At the DFT (r2SCAN) level, Mg2HfTi2CN4 (#166) shows a density of 6.22 g/cm³, an energy above competing phases of 51 meV/atom, a cohesive energy of 6.05 eV/atom and a states at Fermi level of 0.05 per eV per atom.